Simulation summary

formula, symmetry, method, remark, result
GdMn4Al8, I4/mmm, r2SCAN meta-GGA, "metallic, and in good metals electrons carry most of the heat", B/G 1.24; compressional wave velocity 6.48 km/s; S-wave velocity VS 4.04 km/s; average sound velocity 4.45 km/s; T_Debye 529 K; minimum lattice contribution to the thermal conductivity 1.3 W/mK
SrSnO3, P21/c, r2SCAN meta-GGA, -, mean atoms-in-molecules (AIM) basin volume for Sr 16.8 Å3; mean atoms-in-molecules (AIM) basin volume for Sn 10.3 Å3; mean atoms-in-molecules (AIM) basin volume for O 14.2 Å3
Sc3Ru2Sn, P4/mmm, r2SCAN meta-GGA, -, absorptive part of the interband relative permittivity at 3 eV 15; absorptive part of the interband relative permittivity at 5 eV 10
C18H16N2O4, P-1, r2SCAN+rVV10, -, H–O nearest-neighbor distance 1.05 angstrom; C–H nearest-neighbor distance 1.08 angstrom; C–O nearest-neighbor distance 1.23 angstrom; C–N nearest-neighbor distance 1.33 angstrom; closest C–C contact distance 1.34 angstrom